Computed values

Q: What does r²SCAN give for CuIr3 [#65]?
A: The lowest optical phonon at the zone centre (negative if imaginary) is 56.41 cm⁻¹.

Task: estimate the GGA-PBEsol result for In6AsP2Sb3 [#12].
Answer: energy of formation -0.01 eV/atom